Calculated properties

## O migration toward the interior of CoAl at its Al/Co-terminated (110) facet, adsorbed oxygen at 4.4 atoms per nm² (3 per cell), only the most loosely bound atom leaving the adlayer, from its most favorable surface site to its most favorable site at most 2.15 Å below the surface
BEEF-vdW + harmonic transition-state theory on rescaled rev-vdW-DF2 geometries and vibrations results
remark: not checked against measurements; a lower route may have been missed; the saddle leads to a state with another adatom moved
log₁₀(k/s⁻¹) at 200 °C: -11.7
log₁₀(k/s⁻¹) at 300 °C: -7.4
log₁₀(k/s⁻¹) at 400 °C: -4.3

## H/Ru(0001) (1 ML, fcc hollow), Al atom (in a molecule with no bond to the surface; bonded to 3 C) of intact adsorbed AlEt3, surface concentration Γ = 0.99 nm⁻²
r2SCAN ΔSCF on r2SCAN+rVV10 geometries results
remark: not checked against measurements
initial-state part of the Al 2p3/2 shift (relative to Al bonded to 3 C in gaseous AlEt3, after adding the adsorbate-free surface's work function): 0.02 eV

## perovskite cell of 8 BaZrO3 units with co-substitution of 1 Zr by Y and 1 O by F, minimum-energy arrangement among those tried, cell and ions relaxed to zero stress, Cm, pseudocubic directions a ≤ b ≤ c, single-domain state, fixed cell, 0 K
r2SCAN+rVV10 with PBEsol's Born charges and ε∞ results
remark: this method missed its lab check; the cell is polar, so this may be a frozen ferroelectric's response
minimum principal static relative permittivity: 38.8
second-largest principal static dielectric constant: 44.4
largest principal static dielectric constant: 47.3

## bare (010) β-Ga2O3, O atom (bonded to C, and to Ga of the surface; O-C 1.17 Å, O-surface Ga 2.17 Å) of intact adsorbed Mo(CO)6, surface concentration Γ = 0.73 nm⁻²
r2SCAN on r2SCAN+rVV10 geometries results
remark: the surface is metastable, as it has a lower form
Q_Bader of O (ground state): -1.19 e
q_Bader(O) with the core hole (hole charge included): -0.73 e
Bader electron gain ΔN of the adsorbate in response to core ionization (overestimates the transferred charge): 0.25

## α-cristobalite SiO2(101) with a single-silanol surface concentration of 4.9 × 10¹⁴ cm⁻², reaction Ge-O-H* + GaMe3 → Ge-O-GaMe2* + CH4 (next cycle's ligand exchange; following O-H* + GeCl4 → O-GeCl3* + HCl and then O-GeCl3* + H2O → O-GeCl2(OH)* + HCl and then O-GeCl2(OH)* + H2O → O-GeCl(OH)2* + HCl and then O-GeCl(OH)2* + H2O → O-Ge(OH)3* + HCl; the grafted Ge is bonded to one O of the surface), A_cell = 1.63 nm²
HSE06-D3(BJ)//r2SCAN+rVV10 results
theoretical band gap of the thin slab before the reaction step (surface states included): 7.56 eV
position of the slab's highest filled level on the vacuum scale prior to the reaction step: -9.00 eV
lowest unoccupied energy level of the starting slab with respect to vacuum: -1.44 eV
theoretical E_gap (thin slab, incl. surface states, TS): 5.89 eV
theoretical E_gap (thin slab, incl. surface states, after reaction, any gas product removed): 6.29 eV
vacuum-aligned highest occupied eigenvalue of the slab in the final state without any gas-phase product: -7.70 eV

## Ta4N5 in I4/m, Re on the Ta site, Δμ_i ≤ 0 and vacancy E_f ≥ 0 as the only bounds on the rich limits, no limits from other compounds
optB86b-vdW on r2SCAN geometries results
remark: not checked against measurements
solution energy of Re under Ta-rich conditions, relative to bulk Re: 3.38 eV
solution energy of Re under N-rich conditions, relative to bulk Re: 0.82 eV

## InGaZnO4 in the amorphous state, In atom (with a share of the trapped electrons; neighbours O at 2.13, 2.26, 2.32, 2.33 and 2.60 Å; nearest metal In at 2.93 Å; 2.01 Å from the defect) at an O vacancy with one H 4.2 Å away (charge -1; as H on metal; the missing O was bonded to 2 In, 1 Ga and 1 Zn; the metals nearest to the vacant site are In at 1.6 Å, In at 2.0 Å, Zn at 2.2 Å, Ga at 3.3 Å and Ga at 3.4 Å)
r2SCAN results
remark: such values missed their lab check, which had only other elements; a learned potential made the glass; metals trap two of the electrons, and in HSE06 such forms are almost never as stable as charge +1
¹¹⁵In NMR quadrupolar coupling parameter C_Q: -271 MHz
η (EFG): 0.82

## beta-Si3N4 in P6_3/m, complex of P on the Si site and P on the Si site, M_tot = 1 μ_B at q = +1, M_tot = 0 μ_B at q = 0, metastable state at q = 0
HISS results
remark: one charge is never the lowest (negative U); such barriers missed their lab check, and real ones can be far lower
height of the crossing point above the initial-state minimum in the configuration coordinate diagram, electron capture at q = +1: 0.81 eV
nonradiative electron capture barrier in the Marcus approximation, charge state +1 before capture: 0.42 eV
classical thermal barrier for hole capture from the 1D configuration-coordinate model, starting charge state 0: 0.94 eV
Marcus hole-capture barrier, q = 0: 0.66 eV

## SiH3SiH2SiH2 adsorbate on the CoSi(100) slab with mixed Co–Si termination and a pre-existing adlayer of 4.3 PF3 units per nm², slab cell with a surface area of 1.17 nm²
rev-vdW-DF2 results
remark: an adsorbed state may be short-lived
net adsorbate charge (Bader partitioning of the electron density): 0.16 e
adsorption-induced work function change: -0.04 eV
largest harmonic frequency of the adsorbed species: 2175 cm^-1

## m-HfO2, complex of S on the O site and S on the O site, S = 1/2 center of charge -1 and roughly C1 symmetry, on one O site coordinated by 3 Hf at 2.08 Å on average and another by 3 Hf at 2.08 Å on average
DD-PBE0 on HSE06 geometries results
summed spin population Σρ(Hf): 0.64 electrons
summed spin population Σρ(O): 0.34 electrons
summed spin population Σρ(S): 0.02 electrons

## the reaction AlH(CH3)2* → Al(CH3)2* + H* on Al-terminated RuAl(100) precovered with 2.5 (EtCp) per nm², 1.61 nm² cell
optB88-vdW//rev-vdW-DF2 results
remark: this method puts whole depositions too far uphill; the layer rearranges into a higher form than its reference, and a lower one may exist; an adsorbed state may be short-lived; the search may have missed a lower arrangement of the layer
ΔE_rxn (species adsorbed separately): 0.98 eV

## C-type Y2O3, complex of Ca on the Y site and Hf on the Y site, charge +1, spin 1/2, on the Y site with 6 O at a mean 2.28 Å and the Y site with 6 O at a mean 2.28 Å, about C1 symmetry, nucleus: O with 3 Y at 2.30 to 2.53 Å and 1 Ca at 2.51 Å, with the most spin
PBEsol on HSE06 geometries results
a_iso(¹⁷O): -15.8 MHz
¹⁷O dipolar hyperfine coupling T (A∥ = a_iso + 2T): -68.8 MHz
¹⁷O NQCC: -8.37 MHz
spin density integrated over the atom's Voronoi cell: 0.481 electrons

## N,F-codoped polar orthorhombic Hf0.5Zr0.5O2 (Pca2_1) with N on 3.12% and F on 3.12% of the anion sites, zero external stress, single Hf16Zr16O60N2F2 SQS cell, lowest-lying free (unconstrained) switching path found, 32-f.u. cell
PBEsol results
remark: not checked against measurements
ΔE_sw (switching barrier): 57.6 meV per formula unit

## a Si vacancy near the interface of SiO2 on the polar faces of 4H-SiC (model 3), 0.6 Å into the 4H-SiC from interface 1, the Si face, (0001), of 4H-SiC against SiO2, at a site bonded to 3 C + 1 O
HSE06 results
remark: one site in one model; the defect moves or rebonds away from this site; includes a wider rearrangement of the stack; its rebonding leaves an atom further out short of a bond; a broken-symmetry spin state; this method missed its lab check
(+2/+1) charge transition level above the VBM of 4H-SiC: 1.34 eV
E_C − ε(+2/+1) of 4H-SiC: 1.80 eV
+2/+1 trap level above the valence band edge of amorphous SiO2: 3.85 eV
conduction band minimum of amorphous SiO2 minus the (+2/+1) charge transition level: 3.62 eV
(+1/0) charge transition level above the VBM of 4H-SiC: 1.86 eV
E_C − ε(+1/0) of 4H-SiC: 1.28 eV

## TiN in Fm-3m, Mo randomly substituted for Ti, 12.0 defects per 100 lattice sites, i.e. 24% of the Ti sublattice
PBEsol results
crystal density: 6.43 g/cm³
volume dilatation referred to a perfect lattice of as many sites (uncertain by no less than 0.5 percentage points): 1.6 %

## aqueous Si-Ge scission with F⁻ as the etching species (Si(OH)3-Ge(SiH3)3 cluster for SiGe), microsolvated by 3 extra waters, 1 mol/L etchant, associative route
PBE0-D3(BJ)/SMD//B3LYP-D4 results
remark: this method missed its lab check; the change with temperature is unreliable; ωB97M-V's barriers for Ge and SiGe are far above those from measured etch rates
log₁₀(k_TST/s⁻¹) per bond (80 °C, [etchant] = 1 M): 4.7

## reaction H2* + F* → HF* + H* on Al-terminated D023-ZrAl3(110)
r2SCAN+rVV10//rev-vdW-DF2 results
remark: the same calculation in rev-vdW-DF2 missed its lab check; no saddle was found on the path
proposed-path barrier height with the reactants adsorbed far apart as the zero of energy: 1.57 eV

## polar orthorhombic (Pca21) HfO2 with Sc on 3.12% of the cation sites and H on 1.56% of the anion sites, stress-free, one quasi-random Hf31ScO63H cell, uniform polarization reversal with oxygen crossing the cation planes, through Pbcm
HSE06 on r2SCAN+rVV10 geometries results
theoretical E_g (at the transition state): 5.9 eV

## YAG (Y3Al5O12), vanadium on the Y site
DD-RSH-CAM results
remark: this method missed its lab check on levels
zero-phonon transition energy for hole capture by the q = -1 defect: 5.35 eV
lattice reorganization energy λ (h⁺ capture, initial q = -1): 1.35 eV
average phonon energy for hole capture in charge state -1: 70 meV
lower bound on the Huang–Rhys factor S for hole capture in charge state -1: 19.4
ΔE_b (classical, nonradiative hole capture, q = -1): 2.96 eV
PL band maximum ħω_max for radiative capture of a VBM hole in charge state -1: 4.00 eV

## loss of one O atom from adsorbed HCOOH to the Mo(110) surface, leaving CHOH* and O*, at a N(CH3)2 precoverage of 2.7 per nm², slab cell with a surface area of 1.12 nm²
harmonic transition-state theory on optB88-vdW//rev-vdW-DF2 results
remark: the same calculation in rev-vdW-DF2 missed its lab check on clean surfaces' barriers; the barrier may be too high, as the path starts above the reactants' lowest state; any barrier to entering the layer is left out
log10 of the probability of reaction per impinging gas molecule at 300 °C, provided the layer does not block it: 0.0

## hexagonal La2O3 in P-3m1, Cr on the La site, net magnetization 5 μB (q = -2), 4 μB (q = -3)
HSE06 results
remark: one charge is never the lowest (negative U); the spin is unsure; it has rearranged away from the named sites; the host also self-traps holes; such values missed their lab check
full width at half maximum of the emission band at 0 K for hole capture at charge -3: 0.37 eV

## reaction Ir(MeCp)(chd)* → Ir(chd)* + (MeCp)* on Ir(211) precovered with 5.5 H per nm², 1.82 nm² cell, chd: 1,3-cyclohexadiene
optB88-vdW//rev-vdW-DF2 results
remark: the same calculation in rev-vdW-DF2 missed its lab check on clean surfaces' barriers
TS energy vs. gas-phase reactant: -3.19 eV

## amorphous In-Ga-Zn oxide (In:Ga:Zn = 10:1:1), O atom (bonded to 3 In at 2.01 to 2.07 Å), defect-free, quenched sample 7
r2SCAN results
remark: such values missed their lab check; a learned potential made the glass
¹⁷O quadrupole coupling constant (C_Q): 5.52 MHz
η (EFG): 0.54

## a free-standing (110) film of 8 cation layers cut from monoclinic (P21/c) Hf0.5Zr0.5O2, Hf and Zr in alternate planes, with 3 NH3 taken up on each face per 38 Å² cell
one-shot HSE06 on r2SCAN+rVV10 orbitals and geometries results
remark: not checked against measurements; some molecules are loosely bound and turn easily; sensitive to the arrangement of H; the k-mesh can miss a band edge
ionization energy (IE) on the side with the higher vacuum energy: 6.11 eV
IP (surface with the lower vacuum level): 6.06 eV
depth of the conduction band minimum below the higher of the two surface vacuum levels: 0.70 eV
electron affinity χ at the face with the lower vacuum level: 0.65 eV
theoretical E_g (counting any surface states): 5.4 eV

## an O vacancy with added N near the interface of monoclinic HfO2(001) on amorphous SiO2, 2.5 Å into the monoclinic HfO2 from interface 1
HSE06 results
remark: one site in one model
total spin moment in charge state +1: 0.00 μB
shortest bond distance from the N atom, to a neighbouring O, charge state +1: 1.499 angstrom
IAO atomic charge of N for the defect in charge state +1: -0.58 e

## dissociation of adsorbed CH3NC(CH3)O into adsorbed CH3C(O)NCH2 and H on Co(0001)
r2SCAN+rVV10//rev-vdW-DF2 results
remark: not checked against measurements
ΔE_rxn (species adsorbed separately): 0.21 eV

## β-ZrF4(100) slab, reaction Zr(CH3COO)3* + F* → Zr vacancy + ZrF(CH3COO)3(g) at a top Zr atom (originally bonded to 6 F), 1.54 nm² slab cell
ωB97M-V//r2SCAN+rVV10 results
remark: not checked against measurements
ΔE_des of the etch product: 5.24 eV

## TeO2 in the amorphous state, reaction Te-O + NH3 → Te-NH2 + H-O of one molecule with one Te-O bond, scission of a representative 1.99 Å bond, with 4 O around the attacked tellurium and 2 Te subtending 123° at the leaving oxygen
r2SCAN+rVV10 results
remark: a learned potential made the glass; the attacked bond doesn't fully break
ZPE correction to the barrier measured from the separated reactants (free gas and empty glass): 0.02 eV

## the gas-phase silylation Ta(CH3)3Cl2 + Si2H6 → Ta(SiH3)(CH3)2Cl2 + SiH3CH3
PW6B95-D3(BJ)//ωB97X-D3(BJ) results
remark: not checked against measurements
molar reaction enthalpy Δ_rH at T = 298 K: -4.8 kJ mol⁻¹

## amorphous InGaO_x (In/Ga = 1/1), Ga atom (bonded to 4 O; 3.91 Å from the defect) at an O vacancy (charge 0; the missing O was bonded to 1 In and 2 Ga; nearest metals Ga at 1.4 Å, In at 1.9 Å, Ga at 2.2 Å, In at 3.6 Å and Ga at 3.7 Å)
r2SCAN results
remark: such values missed their lab check; a learned potential made the glass
nuclear quadrupole coupling constant C_Q of ⁷¹Ga: -10.3 MHz
η (EFG): 0.48

## Cl-terminated Si(100)-(2×1), one Cl per dimer atom, etch step (*Ge)(*Si)(*SiCl)SiCl + Cl(g) → (*Si)(*SiCl)SiCl2 + *Ge• (Cl• breaking the Si-Ge back bond, from the Si side; Ge in place of one of the site's Si neighbours), 1.18 nm² slab cell
r2SCAN+rVV10 results
remark: this method missed its lab check on barriers; its electronic state is in doubt; other bonds change too; semilocal DFT tends to lower or remove radicals' barriers; the etchant has already bound at the start; the path was followed in a higher electronic state; the saddle covers only part of the step; the saddle may be that of another motion
energy barrier for the back reaction: 1.37 eV

## NiF2(110), reaction Ni* + F* + HBr(g) → NiBr* + HF(g) at a top Ni atom (originally bonded to 5 F), 1.20 nm² slab cell
ωB97M-V//r2SCAN+rVV10 results
remark: not checked against measurements; a state may be metastable
energy change on ligand uptake: 0.03 eV